Ta2BCl2 in P-3m1, trigonal by r2SCAN+rVV10 => range of the plasma energy ħω_p over all directions (highest minus lowest) 4.71 eV
Ca6Tl5F2 in I4/mmm, tetragonal by r2SCAN+rVV10 => range of the plasma energy ħω_p over all directions (highest minus lowest) 5.93 eV